ordered In₀.₂₅Al₀.₇₅As (P4̄3m), platinum incorporated on the indium sublattice, alloy with ordered site occupancies / r²SCAN (remark: this charge state isn't settled) / distance from the Pt atom to its nearest neighbour, As (charge +1) 2.44 Å / displacement of the Pt atom from the lattice site (charge +1) 0.13 Å / distance from the Pt atom to its nearest neighbour, As (charge 0) 2.48 Å / displacement of the Pt atom from the lattice site (charge 0) 0.01 Å / distance from the Pt atom to its nearest neighbour, As (charge -1) 2.45 Å / displacement of the Pt atom from the lattice site (charge -1) 0.18 Å